First-principles data

Cs2Ba3Cu2Sb2S10 (C2/m) was studied in r2SCAN+rVV10 shifted to the HSE06 gap, where its refractive index at 589 nm for light polarized almost perpendicular to the bc plane equals 2.38, its refractive index at 589 nm at 5° to the c axis equals 2.54 and its refractive index along the b axis at 589 nm equals 2.70.
Within DFT-r2SCAN, KNd(SO4)2·H2O (P21/c) is found to have a mean Bader charge on potassium atoms of 0.91 e, a mean Bader charge on neodymium atoms of 2.38 e, a mean Bader charge on hydrogen atoms of 0.63 e, a mean Bader charge on sulfur atoms of 4.09 e and a mean Bader charge on oxygen atoms of -1.41 e.
FeZr2F11 (Ibam) was studied in r2SCAN+U, where its magnetization M equals 0.0 Bohr magnetons per atom.
In5Te (Cm) was studied in DFT-r2SCAN, where its nearest-neighbour spacing d(In–In) equals 3.01 angstrom and its closest In–Te contact distance equals 3.05 angstrom.